Simulation summary

hybrid DFT (HSE06) predicts that the (100) surface of InAlN2 (space group Pna21) (ending in InN over Al, from the bulk band edges) has a CBM depth below vacuum of 3.47 eV.

hybrid DFT (HSE06) predicts that the (110) surface of Gd2Ti2O7 (space group C2/m, monoclinic) (O-terminated, with O and Gd beneath, from the bulk band edges) has a CBM depth below vacuum of 2.16 eV.